Q: What does GGA-PBE give for CaMgF$_{4}$ (calcium magnesium fluoride) [No. 36] (at 4 GPa)?
A: The maximum distance from Mg to its first-shell neighbors is 2.054 Å and the volume change is -5.291 %.

Task: estimate the MACE-MPA-0 (machine-learned potential) result for ZnCd$_{2}$S$_{2}$Se [No. 156].
Answer: formation energy from the elements -0.68 eV per atom

Q: What does GGA-PBEsol give for ScBa$_{2}$BiO$_{6}$ (scandium barium bismuth oxide) [No. 123] (+1.5% equibiaxial strain in (001))?
A: The ε$_{zz}$ (z normal to the (001) plane) is -0.779 %.

Q: What does PET-OMAD-S (machine-learned potential) give for ZnCdAsCl [No. 187]?
A: The atomic volume is 24.3 Å³/atom.